Task: estimate the DFT (r2SCAN) result for HfSc<sub>7</sub> (space group Immm, No. 71).
Answer: plasma frequency 1.97 eV, rms Fermi velocity 1.79 ×10⁵ m/s, resistivity times mean free path 25.2 ×10⁻¹⁶ Ω m², lowest plasma frequency 1.17 eV, highest plasma frequency 2.71 eV and resistivity times mean free path along best axis 13.7 ×10⁻¹⁶ Ω m²

Task: estimate the DFT (r2SCAN) result for RuCo<sub>2</sub>Y<sub>6</sub> (space group Immm, No. 71).
Answer: plasma frequency 1.70 eV, rms Fermi velocity 1.91 ×10⁵ m/s, resistivity times mean free path 35.2 ×10⁻¹⁶ Ω m², lowest plasma frequency 1.38 eV, highest plasma frequency 1.95 eV and resistivity times mean free path along best axis 27.2 ×10⁻¹⁶ Ω m²

Task: estimate the DFT (r2SCAN) result for InAg<sub>2</sub>Sm (space group Fm-3m, No. 225).
Answer: plasma frequency 4.67 eV, rms Fermi velocity 7.31 ×10⁵ m/s and resistivity times mean free path 17.2 ×10⁻¹⁶ Ω m²

Q: What does DFT (r2SCAN) give for Cd<sub>2</sub>Pr (space group P6/mmm, No. 191)?
A: The plasma frequency is 4.78 eV, the rms Fermi velocity is 5.39 ×10⁵ m/s, the resistivity times mean free path is 12.2 ×10⁻¹⁶ Ω m², the lowest plasma frequency is 4.09 eV, the highest plasma frequency is 5.91 eV and the resistivity times mean free path along best axis is 7.98 ×10⁻¹⁶ Ω m².

Task: estimate the DFT (r2SCAN) result for K<sub>4</sub>Si<sub>23</sub> (space group Pm-3n, No. 223).
Answer: plasma frequency 2.01 eV, rms Fermi velocity 2.93 ×10⁵ m/s and resistivity times mean free path 38.6 ×10⁻¹⁶ Ω m²

Q: What does DFT (r2SCAN) give for Rh<sub>6</sub>SrSb<sub>3</sub>As (space group P-6m2, No. 187)?
A: The plasma frequency is 3.16 eV, the rms Fermi velocity is 3.52 ×10⁵ m/s, the resistivity times mean free path is 19.0 ×10⁻¹⁶ Ω m², the lowest plasma frequency is 3.07 eV, the highest plasma frequency is 3.20 eV and the resistivity times mean free path along best axis is 18.8 ×10⁻¹⁶ Ω m².

Q: What does DFT (r2SCAN) give for ReTmSr<sub>2</sub>O<sub>6</sub> (space group Fm-3m, No. 225)?
A: The plasma frequency is 2.04 eV, the rms Fermi velocity is 2.62 ×10⁵ m/s, the resistivity times mean free path is 32.1 ×10⁻¹⁶ Ω m² and the spin polarisation of current is 100 %.

Task: estimate the DFT (r2SCAN) result for TiHf<sub>3</sub> (space group P6<sub>3</sub>/mmc, No. 194).
Answer: plasma frequency 3.74 eV, rms Fermi velocity 4.04 ×10⁵ m/s, resistivity times mean free path 14.7 ×10⁻¹⁶ Ω m², lowest plasma frequency 3.68 eV, highest plasma frequency 3.78 eV and resistivity times mean free path along best axis 13.8 ×10⁻¹⁶ Ω m²

Q: What does DFT (r2SCAN) give for Ga<sub>3</sub>Au<sub>5</sub>Sr<sub>2</sub> (space group Ibam, No. 72)?
A: The plasma frequency is 3.79 eV, the rms Fermi velocity is 5.67 ×10⁵ m/s, the resistivity times mean free path is 21.0 ×10⁻¹⁶ Ω m², the lowest plasma frequency is 3.55 eV, the highest plasma frequency is 4.21 eV and the resistivity times mean free path along best axis is 16.7 ×10⁻¹⁶ Ω m².

Task: estimate the DFT (r2SCAN) result for Ga<sub>5</sub>CuCa<sub>6</sub> (space group Cmmm, No. 65).
Answer: plasma frequency 5.11 eV, rms Fermi velocity 6.83 ×10⁵ m/s, resistivity times mean free path 14.0 ×10⁻¹⁶ Ω m², lowest plasma frequency 4.66 eV, highest plasma frequency 5.33 eV and resistivity times mean free path along best axis 12.8 ×10⁻¹⁶ Ω m²

Task: estimate the DFT (r2SCAN) result for RuCo<sub>3</sub>Mn<sub>4</sub> (space group Pmmm, No. 47).
Answer: plasma frequency 3.75 eV, rms Fermi velocity 2.87 ×10⁵ m/s, resistivity times mean free path 11.6 ×10⁻¹⁶ Ω m², lowest plasma frequency 3.13 eV, highest plasma frequency 4.05 eV and resistivity times mean free path along best axis 9.96 ×10⁻¹⁶ Ω m²

Q: What does DFT (r2SCAN) give for Y5Rh4Cu (space group P4/mmm)?
A: The plasma frequency is 4.22 eV, the rms Fermi velocity is 5.28 ×10⁵ m/s, the resistivity times mean free path is 15.7 ×10⁻¹⁶ Ω m², the lowest plasma frequency is 3.98 eV, the highest plasma frequency is 4.34 eV and the resistivity times mean free path along best axis is 13.7 ×10⁻¹⁶ Ω m².

Q: What does DFT (r2SCAN) give for AgHf<sub>4</sub>N<sub>2</sub> (space group Cmcm, No. 63)?
A: The plasma frequency is 3.26 eV, the rms Fermi velocity is 4.51 ×10⁵ m/s, the resistivity times mean free path is 21.7 ×10⁻¹⁶ Ω m², the lowest plasma frequency is 2.62 eV, the highest plasma frequency is 3.88 eV and the resistivity times mean free path along best axis is 15.4 ×10⁻¹⁶ Ω m².

Q: What does DFT (r2SCAN) give for CaLa2Ni3Pt6 (space group R-3m)?
A: The plasma frequency is 2.95 eV, the rms Fermi velocity is 3.50 ×10⁵ m/s, the resistivity times mean free path is 21.1 ×10⁻¹⁶ Ω m², the lowest plasma frequency is 2.44 eV, the highest plasma frequency is 3.18 eV and the resistivity times mean free path along best axis is 19.3 ×10⁻¹⁶ Ω m².

Q: What does r2SCAN+rVV10 give for VTiTe<sub>4</sub> (space group C2/m, No. 12)?
A: The plasma frequency is 2.24 eV, the rms Fermi velocity is 3.37 ×10⁵ m/s, the resistivity times mean free path is 39.6 ×10⁻¹⁶ Ω m², the lowest plasma frequency is 1.49 eV, the highest plasma frequency is 2.64 eV and the resistivity times mean free path along best axis is 28.7 ×10⁻¹⁶ Ω m².

Task: estimate the DFT (r2SCAN) result for MnCa<sub>3</sub>P<sub>3</sub> (space group Imm2, No. 44).
Answer: plasma frequency 2.06 eV, rms Fermi velocity 3.88 ×10⁵ m/s, resistivity times mean free path 46.8 ×10⁻¹⁶ Ω m², lowest plasma frequency 0.90 eV, highest plasma frequency 3.02 eV and resistivity times mean free path along best axis 23.1 ×10⁻¹⁶ Ω m²

Q: What does DFT (r2SCAN) give for Hf4Ti3 (space group P63/m)?
A: The plasma frequency is 2.69 eV, the rms Fermi velocity is 2.64 ×10⁵ m/s, the resistivity times mean free path is 19.5 ×10⁻¹⁶ Ω m², the lowest plasma frequency is 2.44 eV, the highest plasma frequency is 3.13 eV and the resistivity times mean free path along best axis is 14.5 ×10⁻¹⁶ Ω m².

Task: estimate the DFT (r2SCAN) result for Mg<sub>5</sub>LaCa<sub>2</sub> (space group I4/mmm, No. 139).
Answer: plasma frequency 3.06 eV, rms Fermi velocity 4.22 ×10⁵ m/s, resistivity times mean free path 24.1 ×10⁻¹⁶ Ω m², lowest plasma frequency 2.91 eV, highest plasma frequency 3.13 eV and resistivity times mean free path along best axis 23.6 ×10⁻¹⁶ Ω m²

Task: estimate the DFT (r2SCAN) result for Gd2BiO2 (space group I4/mmm).
Answer: plasma frequency 4.61 eV, rms Fermi velocity 11.6 ×10⁵ m/s, resistivity times mean free path 26.8 ×10⁻¹⁶ Ω m², highest plasma frequency 5.64 eV and resistivity times mean free path along best axis 17.9 ×10⁻¹⁶ Ω m²

Task: estimate the DFT (r2SCAN) result for TaMnCo4 (space group F-43m).
Answer: plasma frequency 3.78 eV, rms Fermi velocity 2.85 ×10⁵ m/s, resistivity times mean free path 10.9 ×10⁻¹⁶ Ω m² and spin polarisation of current 27 %

Task: estimate the DFT (r2SCAN) result for MoTi (space group Cmmm, No. 65).
Answer: plasma frequency 5.08 eV, rms Fermi velocity 3.79 ×10⁵ m/s, resistivity times mean free path 7.79 ×10⁻¹⁶ Ω m², lowest plasma frequency 3.73 eV, highest plasma frequency 5.65 eV and resistivity times mean free path along best axis 6.43 ×10⁻¹⁶ Ω m²

Task: estimate the DFT (r2SCAN) result for CuLa<sub>2</sub>N (space group Cmcm, No. 63).
Answer: plasma frequency 3.57 eV, rms Fermi velocity 3.95 ×10⁵ m/s, resistivity times mean free path 16.4 ×10⁻¹⁶ Ω m², lowest plasma frequency 2.34 eV, highest plasma frequency 4.05 eV and resistivity times mean free path along best axis 13.0 ×10⁻¹⁶ Ω m²

Task: estimate the DFT (r2SCAN) result for In<sub>4</sub>Au<sub>3</sub>Sr (space group P4/mmm, No. 123).
Answer: plasma frequency 5.97 eV, rms Fermi velocity 9.63 ×10⁵ m/s, resistivity times mean free path 13.7 ×10⁻¹⁶ Ω m², lowest plasma frequency 4.68 eV, highest plasma frequency 6.52 eV and resistivity times mean free path along best axis 11.3 ×10⁻¹⁶ Ω m²

Task: estimate the DFT (r2SCAN) result for Ga<sub>2</sub>CuNi<sub>4</sub>La (space group R-3m, No. 166).
Answer: plasma frequency 4.29 eV, rms Fermi velocity 4.79 ×10⁵ m/s, resistivity times mean free path 13.5 ×10⁻¹⁶ Ω m², lowest plasma frequency 3.55 eV, highest plasma frequency 4.61 eV and resistivity times mean free path along best axis 11.8 ×10⁻¹⁶ Ω m²